Calculated properties

Calculations on the (11-2) surface of BaZr2F10 in C2/c (outermost layer F (out of 3 F), subsurface 2 F, 2 F (out of 3 F) and F) with r²SCAN yield an energy of occupied surface states above the valence band maximum of 0.67 eV and a half the trace of the surface stress tensor (tensile positive) of 0.8 N/m. Calculations on the (010) surface of BaMn3(P2O7)2 in P21/c (outermost layer O (out of MnO3), subsurface PO, O, MnO2 (out of MnO3) and O) with r2SCAN+U yield an energy of occupied surface states above the valence band maximum of 0.56 eV and a half the trace of the surface stress tensor (tensile positive) of 0.2 N/m. Calculations on the (10-10) surface of LaInTeO6 in P-31c (outermost layer In (out of InTeO2), subsurface 2 O, TeO2 (out of InTeO2) and 2 O) with r²SCAN yield an energy of occupied surface states above the valence band maximum of 0.27 eV, a depth of empty surface states below the conduction band minimum of 0.54 eV and a half the trace of the surface stress tensor (tensile positive) of 0.4 N/m. With r²SCAN, we obtain for the (10-11) surface of calcite-type GaBO3 (outermost layer a half-occupied layer of Ga, subsurface O) an energy of occupied surface states above the valence band maximum of 0.70 eV, a depth of empty surface states below the conduction band minimum of 0.11 eV and a half the trace of the surface stress tensor (tensile positive) of 0.1 N/m. With r²SCAN, we obtain for the (10-10) surface of LaF3 in P63/mmc (outermost layer a half-occupied layer of F, subsurface LaF2) an energy of occupied surface states above the valence band maximum of 0.12 eV, a depth of empty surface states below the conduction band minimum of 0.39 eV and a half the trace of the surface stress tensor (tensile positive) of 2.3 N/m. With r2SCAN+U, we obtain for the (10-1) surface of CoTi2O2(PO4)2 in P21/c (outermost layer O, subsurface O, O, a half-occupied layer of P, O, O and Ti) an energy of occupied surface states above the valence band maximum of 0.62 eV, a depth of empty surface states below the conduction band minimum of 0.18 eV and a half the trace of the surface stress tensor (tensile positive) of 0.8 N/m. Calculations on the (101) surface of Cs2MgCl4 in Pnma (outermost layer a half-occupied layer of Cl, subsurface a half-occupied layer of Cl and CsMg) with r2SCAN+rVV10 yield an energy of occupied surface states above the valence band maximum of 0.73 eV and a half the trace of the surface stress tensor (tensile positive) of -0.1 N/m. Calculations on the (101) surface of Sr3Cu2Fe2O5S2 in I4/mmm (outermost layer a half-occupied layer of Sr, subsurface O) with r²SCAN yield an energy of occupied surface states above the valence band maximum of 0.31 eV, a depth of empty surface states below the conduction band minimum of 0.24 eV and a half the trace of the surface stress tensor (tensile positive) of 1.0 N/m.